DFT results

LaPdCuLi in No. 160 was studied in vdW-DF2, where its density of states within about 0.2 eV of the Fermi energy equals 0.495 states/eV per atom and its mean magnitude of the group velocity on the Fermi surface equals 4.298 10⁵ m/s. C₂₄H₁₆S₂ in No. 14 (under an applied pressure of 1 GPa) was studied in HSE06+D3, where its longest C–X distance (X = first-shell neighbor) equals 1.494 Å and its volumetric strain equals -6.904 %. Mg₂AgAlSe₄ in No. 121 was studied in PBEsol, where its modulus of rigidity (Hill average) equals 16.22 GPa, its Young's modulus (Voigt–Reuss–Hill average) equals 44.22 GPa, its stiffness matrix element C11 equals 68.27 GPa, its stiffness matrix element C12 equals 48.33 GPa and its stiffness matrix element C13 equals 47.07 GPa. Within PBEsol, RbYO₂ in No. 194 (under an applied pressure of 10 GPa) is found to have an a of 3.367 Å, a c lattice constant of 12.39 Å, a ρ of 5.636 g/cm^3, an average nearest-neighbor distance ⟨dNN⟩ of 2.379 Å and a mean Rb-site bond distance (CN = 6) of 2.761 Å. C6H4F8N2O6 in P-1 (-1.5% uniaxial strain along [100], other dimensions held) was studied in rVV10, where its strain-induced change in total energy equals 0.253 meV per atom and its uniaxial stress (tension positive) equals -0.445 GPa. Within PET-OMat-S (machine-learned potential), Mn2Rh3Sb in P-3m1 (-3% biaxial strain in the (0001) plane) is found to have a strain-induced change in total energy of 27.28 meV per atom and a mean in-plane stress σ∥ (positive = tensile) of -9.759 GPa. Within r2SCAN, Ti2Nb2CrN5 in R3m is found to have a cell volume per atom of 9.9 A^3/atom. Ta₃Pb in No. 121 (-3% isotropic strain within the (110) plane) was studied in r2SCAN, where its a equals 10.66 Å, its c lattice constant equals 5.530 Å, its ρ equals 15.90 g/cm^3, its average nearest-neighbor distance ⟨dNN⟩ equals 2.769 Å, its smallest first-neighbour distance of tantalum equals 2.656 Å and its longest Ta–X distance (X = first-shell neighbor) equals 3.230 Å.